First-principles data

Task: estimate the r2SCAN meta-GGA result for CuMnO4 (Cmcm).
Answer: formation energy from the elements -1.2 eV per atom

Task: estimate the r2SCAN+U result for BaCrCl4 (I4/mcm).
Answer: formation energy from the elements -2.1 eV per atom